First-principles data

Q: What does HSE06-D3(BJ)//r2SCAN+rVV10 give for the etch step (*O)3SiF + HF(g) → (*O)2SiF2 + *OH (HF breaking the Si-O back bond) on amorphous SiO2 with 4.1 F per nm² (at the Si that starts bonded to F at 1.56, O at 1.61, O at 1.62 and O at 1.64 Å, whose 1.64 Å bond breaks, 1.45 nm² cell) (remark: r2SCAN+rVV10 missed its lab check on barriers; one patch of a glass that a learned potential made; one site of one small amorphous model; the surface is metastable, as it has a lower form)?
A: The E$_{a}$ (from the adsorbed state) is 1.29 eV, the transition-state energy minus the sum of the isolated reactant energies is 1.03 eV, the reverse activation energy is 2.21 eV and the overall activation barrier ΔE‡ (largest uphill difference between any state and a subsequent one) is 1.29 eV.

Q: What does r2SCAN+rVV10 give for the etch step (*Ge)3Ge(NH2) + HF(g) → (*Ge)2GeF(NH2) + *GeH (HF breaking the Ge-Ge back bond) on Ge(111):H with one H per top Ge (1.25 nm² cell) (remark: this method missed its lab check on barriers; a higher saddle may lie on the way; a lower path may exist)?
A: The E$_{a}$ from the adsorbed state is 2.32 eV, the relative energy of the transition state, with the separated reactants as zero is 1.64 eV and the reverse activation energy is 1.26 eV.

Q: What does RPBE//r2SCAN+rVV10 give for the reaction GeCl4(g) → GeCl3* + Cl* (dissociative adsorption) at two top atoms that face each other across a trough (bare Si and bare Si) on otherwise H-covered Si(110) (1.25 nm² cell) (remark: r2SCAN+rVV10 missed its lab check on barriers)?
A: The E$_{a}$ from the adsorbed state is 0.04 eV, the ΔE‡ measured from the infinitely separated reactants is 0.25 eV, the reverse activation energy is 2.17 eV and the E$_{a}$,overall (largest energy increase from any state to a later one) is 0.25 eV.

Q: What does RPBE//r2SCAN+rVV10 give for the reaction N-H* + Cu(hfac)(vtms) → N-Cu(vtms)* + Hhfac (first ligand exchange; vtms = vinyltrimethylsilane) on β-Si$_{3}$N$_{4}$(0001) slab with 6.0 NH$_{2}$ and 6.0 NH surface sites per nm² (1.50 nm² cell) (remark: r2SCAN+rVV10 missed its lab check on barriers; the saddle may be that of another motion)?
A: The activation energy E$_{a}$ measured from the adsorbed state is 1.78 eV, the energy of the activated complex with the isolated reactants taken as zero is 2.34 eV, the reverse barrier height measured from the adsorbed product state is 0.32 eV and the overall activation energy (maximum energy increase from any state to any later state, including desorption) is 2.34 eV.

Q: What does rev-vdW-DF2//r2SCAN+rVV10 give for the etch step (*Ge)(*Si)SiF2 + HF(g) + H2O(g) → (*Ge)SiF3 + *SiH + H2O(g) (HF breaking the Si-Si back bond, with H2O as the proton's relay; once the site has reacted with 1 HF) on H/Si$_{0.5}$Ge$_{0.5}$(100)-(2×1) at a coverage of one H on each dimer atom (at the Si that starts bonded to F at 1.60, F at 1.61, Si at 2.35 and Ge at 2.39 Å, whose 2.35 Å bond breaks, 1.22 nm² cell) (remark: r2SCAN+rVV10 missed its lab check on barriers; a lower path may exist; one random arrangement of the alloy)?
A: The E$_{a}$ (from the adsorbed state) is 1.18 eV, the transition-state energy minus the sum of the isolated reactant energies is 0.42 eV and the activation energy of the reverse reaction starting from the adsorbed products is 1.64 eV.

Task: estimate the r2SCAN+rVV10 result for the reaction O-H* + O-Ti(NMe2)3* → (O)2Ti(NMe2)2* + HNMe2 (later ligand exchange; following O-H* + Ti(NMe2)4 → O-Ti(NMe2)3* + HNMe2; the grafted Ti is bonded to one O and one OH of the surface) on hydroxylated hexagonal-phase La$_{2}$O$_{3}$ (0001) (OH coverage = 10.0 nm⁻²) (1.20 nm² cell) (remark: this method missed its lab check on barriers).
Answer: activation barrier 0.18 eV and reverse reaction barrier relative to the adsorbed product state 0.12 eV

Task: estimate the ωB97M-V//r2SCAN+rVV10 result for the reaction O-H* + Si2Cl6 → O-Si(SiCl3)Cl2* + HCl (first ligand exchange; SiCl3 = trichlorosilyl) on hydroxylated wurtzite ZnO(10-10), with 3.0 terminal OH, 3.0 bridging OH and 3.0 H2O per nm² (1.34 nm² cell) (remark: r2SCAN+rVV10 missed its lab check on barriers; a barrierless path may exist; a lower path may exist; a more strongly bound state lies off this path).
Answer: E$_{a}$ from the adsorbed state 0.35 eV

Q: What does ωB97M-V//r2SCAN+rVV10 give for the reaction N2H4(g) + Cl* → N2H3* + HCl(g) (exchange with a surface group; the molecule's H atom bonds to the surface group's Cl atom, and the rest of the molecule stays on the surface) at a surface Ga atom on GaN(0001) with H background coverage around the reaction site (H on three top atoms in four, a neighbouring Ga bears H, 1.05 nm² cell) (remark: not checked against measurements; the barrier may be largely the molecule's release from another site; the products lie above the transition state; the saddle covers only part of the step)?
A: The E$_{a}$ from the adsorbed state is 0.30 eV, the ΔE‡ measured from the infinitely separated reactants is -1.85 eV and the overall activation energy, largest rise from any state to a later one, with desorption included is 2.33 eV.

Task: estimate the rev-vdW-DF2//r2SCAN+rVV10 result for the reaction O-AlMeCl* + H2O2 → O-AlCl(OMe)* + H2O (oxidant's insertion; following O-H* + AlMe2Cl → O-AlMeCl* + CH4; the grafted Al is bonded to one O and two OH of the surface) on hydroxylated α-Al2O3(0001), with 15.3 bridging OH per nm² (1.37 nm² cell) (remark: not checked against measurements; a structure isn't fully relaxed).
Answer: activation energy E$_{a}$ measured from the adsorbed state 0.41 eV, energy of the activated complex with the isolated reactants taken as zero -0.37 eV and reverse barrier height measured from the adsorbed product state 4.26 eV

Task: estimate the r2SCAN+rVV10 result for the reaction O-AlMe(OiPr)* + H2O → O-Al(OH)(OiPr)* + CH4 (co-reactant's ligand exchange; following O-H* + AlMe2(OiPr) → O-AlMe(OiPr)* + CH4; the grafted Al is bonded to two O and one OH of the surface) on hydroxylated monoclinic-phase HfO$_{2}$(001) at 7.6 bridging OH per nm² (1.06 nm² cell) (remark: this method missed its lab check on barriers; the barrier may be largely the molecule's release from another site).
Answer: activation energy E$_{a}$ measured from the adsorbed state 1.13 eV, energy of the activated complex with the isolated reactants taken as zero -0.03 eV and reverse barrier height measured from the adsorbed product state 1.89 eV

Q: What does ωB97M-V//r2SCAN+rVV10 give for the ligand transfer F* + Si(CH3)3(NMe2) → NMe2* + SiF(CH3)3, which hands NMe2 to a top Mg atom (originally bonded to 5 F) on (110) surface of MgF$_{2}$ (1.58 nm² cell) (remark: r2SCAN+rVV10 missed its lab check on barriers)?
A: The E$_{a}$ from the adsorbed state is 1.82 eV, the relative energy of the transition state, with the separated reactants as zero is 0.45 eV, the activation energy of the reverse reaction, measured from the adsorbed products is 0.04 eV and the overall energy barrier, desorption included (largest energy rise from any state to any later state) is 2.73 eV.